{"compound": "SrLaPt2As2", "space_group": "P-3m1", "method": "r2SCAN", "λep": 0.30, "share of the total EPC constant due to the three lowest-frequency phonon branches [%]": 34, "superconducting critical temperature Tc [K]": 0.00, "Tc^aniso [K]": 0.00, "electronic specific heat coefficient γ including electron-phonon enhancement [mJ/(K² mol of formula units)]": 3.8, "total density of states at EF (spin up + spin down) [per eV per atom]": 0.20}
{"compound": "Ba4RhAgZn2", "space_group": "P-6m2", "method": "r2SCAN", "λep": 0.26, "share of the total EPC constant due to the three lowest-frequency phonon branches [%]": 25, "superconducting critical temperature Tc [K]": 0.00, "Tc^aniso [K]": 0.00, "electronic specific heat coefficient γ including electron-phonon enhancement [mJ/(K² mol of formula units)]": 13, "total density of states at EF (spin up + spin down) [per eV per atom]": 0.56}
{"compound": "La2Au6Si3", "space_group": "P-62m", "method": "PBEsol+SOC", "λep": 0.50, "share of the total EPC constant due to the three lowest-frequency phonon branches [%]": 29, "superconducting critical temperature Tc [K]": 0.62, "Tc^aniso [K]": 0.61, "McMillan superconducting critical temperature [K]": 0.80, "Tc (Allen-Dynes) [K]": 0.81}
{"compound": "Ni2TiIn", "space_group": "Fm-3m", "method": "r2SCAN", "λep": 0.66, "share of the total EPC constant due to the three lowest-frequency phonon branches [%]": 62, "superconducting critical temperature Tc [K]": 2.4, "Tc^aniso [K]": 2.7, "McMillan superconducting critical temperature [K]": 2.7, "Tc (Allen-Dynes) [K]": 2.8}
{"compound": "SrGa2", "space_group": "P6/mmm", "method": "r2SCAN", "λep": 0.35, "share of the total EPC constant due to the three lowest-frequency phonon branches [%]": 45, "superconducting critical temperature Tc [K]": 0.00, "Tc^aniso [K]": 0.16, "electronic specific heat coefficient γ including electron-phonon enhancement [mJ/(K² mol of formula units)]": 3.7, "total density of states at EF (spin up + spin down) [per eV per atom]": 0.39}
{"compound": "NbNiB", "space_group": "Cmcm", "method": "r2SCAN", "λep": 0.30, "share of the total EPC constant due to the three lowest-frequency phonon branches [%]": 45, "superconducting critical temperature Tc [K]": 0.00, "Tc^aniso [K]": 0.00, "electronic specific heat coefficient γ including electron-phonon enhancement [mJ/(K² mol of formula units)]": 3.7, "total density of states at EF (spin up + spin down) [per eV per atom]": 0.40}
{"compound": "YAuSn", "space_group": "P6_3mc", "method": "PBEsol+SOC", "λep": 0.11, "share of the total EPC constant due to the three lowest-frequency phonon branches [%]": 27, "superconducting critical temperature Tc [K]": 0.00, "Tc^aniso [K]": 0.00, "electronic specific heat coefficient γ including electron-phonon enhancement [mJ/(K² mol of formula units)]": 1.3, "total density of states at EF (spin up + spin down) [per eV per atom]": 0.16}
{"compound": "Mg6Cu16Si7", "space_group": "Fm-3m", "method": "r2SCAN", "λep": 0.22, "share of the total EPC constant due to the three lowest-frequency phonon branches [%]": 7, "superconducting critical temperature Tc [K]": 0.00, "Tc^aniso [K]": 0.00, "electronic specific heat coefficient γ including electron-phonon enhancement [mJ/(K² mol of formula units)]": 15, "total density of states at EF (spin up + spin down) [per eV per atom]": 0.18}
{"compound": "TiTe4", "space_group": "P4/mcc", "method": "PBEsol+SOC", "λep": 0.22, "share of the total EPC constant due to the three lowest-frequency phonon branches [%]": 37, "superconducting critical temperature Tc [K]": 0.00, "Tc^aniso [K]": 0.00, "electronic specific heat coefficient γ including electron-phonon enhancement [mJ/(K² mol of formula units)]": 3.5, "total density of states at EF (spin up + spin down) [per eV per atom]": 0.24}
{"compound": "Co2FeGa", "space_group": "Fm-3m", "method": "PBEsol", "minority-spin electron-phonon coupling constant λ": 0.039, "transport EPC parameter in the minority spin channel": 0.039}
{"compound": "MnNb3S6", "space_group": "P6_322", "method": "PBEsol", "minority-spin electron-phonon coupling constant λ": 0.049, "transport EPC parameter in the minority spin channel": 0.056}
{"compound": "Y2Sn5", "space_group": "Pmmn", "method": "r2SCAN", "λep": 0.43, "share of the total EPC constant due to the three lowest-frequency phonon branches [%]": 10, "superconducting critical temperature Tc [K]": 0.38, "Tc^aniso [K]": 0.42, "McMillan superconducting critical temperature [K]": 0.44, "Tc (Allen-Dynes) [K]": 0.44}
{"compound": "Hf2C", "space_group": "Fd-3m", "method": "r2SCAN", "λep": 0.18, "share of the total EPC constant due to the three lowest-frequency phonon branches [%]": 17, "superconducting critical temperature Tc [K]": 0.00, "Tc^aniso [K]": 0.00, "electronic specific heat coefficient γ including electron-phonon enhancement [mJ/(K² mol of formula units)]": 2.9, "total density of states at EF (spin up + spin down) [per eV per atom]": 0.35}
{"compound": "Pd5Au2In", "space_group": "I4/mmm", "method": "PBEsol+SOC", "λep": 0.14, "share of the total EPC constant due to the three lowest-frequency phonon branches [%]": 31, "superconducting critical temperature Tc [K]": 0.00, "Tc^aniso [K]": 0.00, "electronic specific heat coefficient γ including electron-phonon enhancement [mJ/(K² mol of formula units)]": 11, "total density of states at EF (spin up + spin down) [per eV per atom]": 0.50}
{"compound": "MnCoAl2", "space_group": "P4/mmm", "method": "PBEsol", "minority-spin electron-phonon coupling constant λ": 0.24, "transport EPC parameter in the minority spin channel": 0.29}
{"compound": "BaPd2In3", "space_group": "Cmcm", "method": "r2SCAN", "λep": 0.51, "share of the total EPC constant due to the three lowest-frequency phonon branches [%]": 22, "superconducting critical temperature Tc [K]": 0.74, "Tc^aniso [K]": 0.84, "McMillan superconducting critical temperature [K]": 0.85, "Tc (Allen-Dynes) [K]": 0.87}